LAK on r2SCAN geometries run on low-density non-crystalline InGaZnO4 (mass density 4.75 g/cm³), O atom (bonded to 4 Zn; 3.74 Å from the defect) at an O vacancy (charge +2; the missing O was bonded to 1 In and 3 Zn; nearest metals In at 2.0 Å, Zn at 2.0 Å, Zn at 2.3 Å, Zn at 3.1 Å and Zn at 3.2 Å) (remark: such values missed their lab check; a learned potential made the glass) finished: ¹⁷O C_Q = -2.00 MHz